First-principles data

ferroelectric orthorhombic hafnium oxide, La–Mg complex (LaHf–MgHf), charge 0, spin 1/2, about C1 symmetry, nucleus: O with 2 Hf at 2.11 to 2.17 Å and 1 Mg at 2.46 Å, with the most spin; r2SCAN on HSE06 geometries (remark: the electron may be partly the host's own); quadrupole coupling eQVzz/h of ¹⁷O: -12.1 MHz; net spin on the atom (in its Voronoi cell): 0.714 electrons
clean TiN(100) surface, F atom (bonded to Ti of the surface) of reacted CF (split into C (on N and Ti) and F (on Ti)), coverage 0.86 per nm²; RPBE ΔSCF on r2SCAN+rVV10 geometries (remark: its lab check passed, but had no case like this; other products may be lower); core-level F 1s binding energy (from the Fermi level, calibrated to one measured line): 683.91 eV
titanium disilicide (space group #63), (010) surface, C49 structure, axes a < c < b, 20.3 Å slab, relaxed in the 1×1 cell, cut between atomic planes 1.57 Å apart, with Si outermost on both sides, for the Si atom 2.45 Å below the outermost atom; DFT (r2SCAN); outward displacement from the bulk site: 0.00 Å; lateral displacement from the bulk site: 0.00 Å; Bader charge: -0.44 e; shortest Si-Si distance: 2.507 Å
aqueous reaction of water with the SiGe model cluster Si(GeH3)3-OH that breaks the Si–O bond, 3 further explicit waters, in pure water, associative path; LC-ωPBE-D3(BJ)/SMD//B3LYP-D4 (remark: this method missed its lab check; the change with temperature is unreliable); log10 of the Eyring rate per bond in s⁻¹ (80 °C, in pure water): -1.9; log10 of the Eyring rate per bond in s⁻¹ (160 °C, in pure water): -0.8
amorphous oxide with a metal composition of In:Ga:Zn = 1:3:6, O vacancy holding one H (charge 0; with one electron trapped on metals); DFT (r2SCAN) (remark: not checked against measurements; a learned potential made the glass; such forms are almost never the stable ones; some sites may ionize in a larger cell); standard deviation of the whole ESR pattern from In, Ga and H hyperfine splittings (mean over 28 sites): 130.0 mT; standard deviation of the whole ESR pattern from In, Ga and H hyperfine splittings (lowest of 28 sites): 3.5 mT; standard deviation of the whole ESR pattern from In, Ga and H hyperfine splittings (highest of 28 sites): 670.9 mT; scatter (1σ) of the standard deviation of the whole ESR pattern from In, Ga and H hyperfine splittings (over 28 sites): 178.4 mT
the aqueous oxidation of the Si-H bond of SiH2(GeH3)-H (a cluster model of SiGe) by H2SO5, 3 further explicit waters, etchant at 1 mol/L, its parts already together, one-step oxidation; r2SCAN-D4/SMD//B3LYP-D4 (remark: this method missed its lab check; B3LYP-D4 and ωB97M-V disagree, so the saddle may be misplaced); Gibbs energy barrier at 25 °C (largest rise from the reactants or any minimum reached first): 74.1 kJ/mol; log10 of the Eyring rate per bond in s⁻¹ (25 °C, 1 mol/L of preassociated etchant): -0.2
a-InGaO (In:Ga = 1:2), In atom (bonded to 5 O; 3.61 Å from the defect) at an O vacancy holding two H (charge 0; as two H on metals; the missing O was bonded to 2 Ga; nearest metals Ga at 1.7 Å, Ga at 1.9 Å, Ga at 2.6 Å, In at 3.4 Å and In at 3.5 Å); DFT (r2SCAN) (remark: such values missed their lab check, which had only other elements; a learned potential made the glass; includes a lasting rearrangement of the glass); quadrupole coupling C_Q of ¹¹⁵In: -202 MHz; field-gradient asymmetry η: 0.74
amorphous indium gallium oxide (In:Ga = 1:5 in atomic ratio) with interstitial oxygen, at a site where it rests at charge 0 as a peroxide ion, with O bonded to Ga at 1.87 Å, Ga at 2.12 Å, and O bonded to Ga at 1.89 Å, Fermi level at the conduction band minimum, against ½O2; hybrid DFT (HSE06) (remark: a learned potential made the glass; not checked against measurements, and a related check on crystals missed; a single hole may be bound too weakly; one site in one model; includes a lasting rearrangement of the glass); formation energy (charge -1): -0.08 eV
gaseous Ga(CH2tBu)Cl2, name: dichloro(neopentyl)gallium; G0W0@ωB97X-D3(BJ)//ωB97X-D3(BJ) (remark: not checked against measurements); binding energy of occupied level 20 (counted from the highest, with levels of like energy grouped): 27.2 eV; binding energy of occupied level 21 (counted from the highest, with levels of like energy grouped): 27.3 eV
a-InZnO (In:Zn = 2:1), O atom (bonded to 3 In at 2.08 to 2.14 Å), defect-free, quenched sample 4; LAK on r2SCAN geometries (remark: such values missed their lab check; a learned potential made the glass); quadrupole coupling C_Q of ¹⁷O: 4.96 MHz
B monomer on W(110); transition-state theory on RPBE with r2SCAN+rVV10's prefactor (remark: the same calculation in r2SCAN+rVV10 missed its lab check on barriers); rate per path of hopping in the easiest direction (25 °C): 9.6e-07 s⁻¹; rate per path of hopping in the easiest direction (100 °C): 0.0061 s⁻¹; rate per path of hopping in the easiest direction (250 °C): 130 s⁻¹; rate per path of hopping in the easiest direction (400 °C): 33000 s⁻¹
single Sr atom on bicrystalline freestanding monolayer h-BN, 21.8° tilt boundary, 5-7 ring structure with N-N bonds; RPBE on r2SCAN+rVV10 geometries (remark: not checked against measurements); barrier to pass through the sheet from where it lands (from above): 4.06 eV; barrier to pass through the sheet from where it lands (from below): 5.11 eV
gaseous IrH(PF3), name: hydrido(trifluorophosphine)iridium; G0W0@ωB97X-D3(BJ)//ωB97X-D3(BJ) (remark: not checked against measurements); binding energy of occupied level 7 (counted from the highest, with levels of like energy grouped): 15.6 eV; binding energy of occupied level 8 (counted from the highest, with levels of like energy grouped): 16.1 eV; binding energy of occupied level 9 (counted from the highest, with levels of like energy grouped): 17.2 eV; binding energy of occupied level 10 (counted from the highest, with levels of like energy grouped): 18.6 eV; binding energy of occupied level 11 (counted from the highest, with levels of like energy grouped): 19.2 eV; binding energy of occupied level 12 (counted from the highest, with levels of like energy grouped): 22.4 eV
3C-silicon carbide (space group #216), Cu on the Si site (CuSi), charge -1, 2 unpaired electrons; DFT (r2SCAN) (remark: rough, as its electronic state depends on the k-points); distance from Cu to C (the nearest C): 1.98 Å; distance from Cu to C (the 2nd to 4th nearest C): 2.02 Å
vanadium aluminum carbide (space group #194), Ir diffusion by exchange with a vacancy, on Al's site, paired with a vacancy of Al; DFT (r2SCAN) (remark: this method missed its lab check; diffusion in real samples may be far faster); activation energy of diffusion with equilibrium vacancies (against bulk Al): 4.15 eV
clean Ge(001)-(2×1) surface, reaction In (adatom) + Ge (top layer) → In (top layer) + Ge (adatom) (an adatom's exchange into the top layer), 2.56 nm² cell; RPBE//r2SCAN+rVV10 (remark: not checked against measurements; may be too high, as neighbouring dimers tilt alike at a saddle); activation barrier: 1.11 eV; reverse barrier: 0.56 eV